DFT results

harmonic transition-state theory on optB88-vdW//rev-vdW-DF2 predicts that the SiH₃Cl* → SiH₃* + Cl* step on TaSi₂(101̄2) with Si termination and 9.2 Cl per nm² preadsorbed (surface cell area 1.53 nm²) (remark: the same calculation in rev-vdW-DF2 missed its lab check on clean surfaces' barriers; the layer has a lower arrangement that the search missed; the barrier may be too high, as the path starts above the reactants' lowest state; the surface itself rearranges; counts from the reactant's rearranged layer; the top may be too high, as its layer is in a higher form than the reactant's; may include a further rebuilding of the surface; the layer is metastable) has a base-10 logarithm of the reaction probability per incident gas molecule at 300 °C, if not blocked by the layer of -27.6. PBEsol ΔSCF on r2SCAN+rVV10 geometries predicts that an O atom (in a molecule with no bond to the surface; bonded to H and Si; accepting 2 H bonds from O, donating an H bond to O) of intact adsorbed SiMe3(OH) on OH-terminated α-cristobalite SiO₂(101) bearing 4.9 single Si–OH groups per square nanometer (adsorbed at an areal density of 0.61/nm²) (remark: not checked against measurements) has a core-level O 1s binding-energy shift (relative to O bonded to H and Si in gaseous SiMe3(OH)) of -0.08 eV.